First-principles data

AMSET without the carriers' screening of phonons (r²SCAN's bands fitted to HSE06's, with spin-orbit coupling) run on In4Sb2S9 (No. 165) finished: μ_p at 900 K from AMSET = 2 cm² V⁻¹ s⁻¹, p-type PF_max (AMSET, 900 K) = 5.8 μW/(cm K²), AMSET thermopower at 900 K for 10¹⁹ cm⁻³ hole doping = 527 μV K⁻¹, peak p-type ZT at 900 K with an assumed lattice thermal conductivity = 0.47, hole drift mobility along the second-best axis at T = 900 K from AMSET = 1 cm² V⁻¹ s⁻¹, polar optical phonon scattering rate of holes in the pure crystal at 900 K = 454.2 per ps
AMSET without the carriers' screening of phonons (r²SCAN's bands fitted to HSE06's, with spin-orbit coupling) run on bismuth oxyselenide (Bi2O2Se) (No. 139) finished: μ_p at 900 K from AMSET = 3 cm² V⁻¹ s⁻¹, p-type PF_max (AMSET, 900 K) = 18.9 μW/(cm K²), AMSET thermopower at 900 K for 10¹⁹ cm⁻³ hole doping = 546 μV K⁻¹, peak p-type ZT at 900 K with an assumed lattice thermal conductivity = 0.97, hole drift mobility along the second-best axis at T = 900 K from AMSET = 4 cm² V⁻¹ s⁻¹, polar optical phonon scattering rate of holes in the pure crystal at 900 K = 631.4 per ps
AMSET without the carriers' screening of phonons (r²SCAN's bands fitted to HSE06's, with spin-orbit coupling) run on Ca2CdSb2 (No. 62) finished: μ_p at 900 K from AMSET = 23 cm² V⁻¹ s⁻¹, p-type PF_max (AMSET, 900 K) = 5.8 μW/(cm K²), AMSET thermopower at 900 K for 10¹⁹ cm⁻³ hole doping = 260 μV K⁻¹, peak p-type ZT at 900 K with an assumed lattice thermal conductivity = 0.38, hole drift mobility along the second-best axis at T = 900 K from AMSET = 20 cm² V⁻¹ s⁻¹, polar optical phonon scattering rate of holes in the pure crystal at 900 K = 204.2 per ps
AMSET without the carriers' screening of phonons (r²SCAN's bands fitted to HSE06's, with spin-orbit coupling) run on ordered Al2CSe0.5S0.5 (No. 82) finished: μ_p at 900 K from AMSET = 7 cm² V⁻¹ s⁻¹, p-type PF_max (AMSET, 900 K) = 26.8 μW/(cm K²), AMSET thermopower at 900 K for 10¹⁹ cm⁻³ hole doping = 559 μV K⁻¹, peak p-type ZT at 900 K with an assumed lattice thermal conductivity = 1.21, hole drift mobility along the second-best axis at T = 900 K from AMSET = 7 cm² V⁻¹ s⁻¹, polar optical phonon scattering rate of holes in the pure crystal at 900 K = 233.3 per ps
AMSET without the carriers' screening of phonons (r²SCAN's bands fitted to HSE06's, with spin-orbit coupling) run on Sr4PdO6 (R-3c) finished: μ_p at 900 K from AMSET = 0.0 cm² V⁻¹ s⁻¹, p-type PF_max (AMSET, 900 K) = 1.2 μW/(cm K²), AMSET thermopower at 900 K for 10¹⁹ cm⁻³ hole doping = 575 μV K⁻¹, peak p-type ZT at 900 K with an assumed lattice thermal conductivity = 0.10, hole drift mobility along the second-best axis at T = 900 K from AMSET = 0.0 cm² V⁻¹ s⁻¹, polar optical phonon scattering rate of holes in the pure crystal at 900 K = 1114.9 per ps
AMSET without the carriers' screening of phonons (r²SCAN's bands fitted to HSE06's, with spin-orbit coupling) run on ScIn3S6 (No. 141), temperature: 900, bands: hse06, carriers: holes, doping: 19 finished: μ_p at 900 K from AMSET = 3 cm² V⁻¹ s⁻¹, hole drift mobility along the second-best axis at T = 900 K from AMSET = 5 cm² V⁻¹ s⁻¹, polar optical phonon (POP) fraction of intrinsic hole scattering at 900 K = 95 %, polar optical phonon scattering rate of holes in the pure crystal at 900 K = 379.9 per ps, AMSET-calculated mobility at 900 K for a hole concentration of 10¹⁹ cm⁻³ = 3 cm² V⁻¹ s⁻¹, electrical conductivity σ computed with AMSET for 10¹⁹ cm⁻³ hole doping at 900 K = 4 S/cm
AMSET without the carriers' screening of phonons (r²SCAN's bands fitted to HSE06's, with spin-orbit coupling) run on MgBeGe2As4 (No. 82) finished: μ_p at 900 K from AMSET = 64 cm² V⁻¹ s⁻¹, p-type PF_max (AMSET, 900 K) = 48.3 μW/(cm K²), AMSET thermopower at 900 K for 10¹⁹ cm⁻³ hole doping = 444 μV K⁻¹, peak p-type ZT at 900 K with an assumed lattice thermal conductivity = 1.79, hole drift mobility along the second-best axis at T = 900 K from AMSET = 64 cm² V⁻¹ s⁻¹, polar optical phonon scattering rate of holes in the pure crystal at 900 K = 41.4 per ps
AMSET without the carriers' screening of phonons (r²SCAN's bands fitted to HSE06's, with spin-orbit coupling) run on TiGe2O6 (No. 15) finished: μ_p at 900 K from AMSET = 0.0 cm² V⁻¹ s⁻¹, p-type PF_max (AMSET, 900 K) = 1.6 μW/(cm K²), AMSET thermopower at 900 K for 10¹⁹ cm⁻³ hole doping = 613 μV K⁻¹, peak p-type ZT at 900 K with an assumed lattice thermal conductivity = 0.14, hole drift mobility along the second-best axis at T = 900 K from AMSET = 0.0 cm² V⁻¹ s⁻¹, polar optical phonon scattering rate of holes in the pure crystal at 900 K = 973.9 per ps